Calculated properties

a single Ti adatom on W(100)
functional: RPBE
remark: the same calculation in r2SCAN+rVV10 missed its lab check on barriers
hopping barrier along the easiest diffusion direction: 1.105 eV
hopping diffusion barrier E_hop along the next-easiest direction after the easiest: 1.235 eV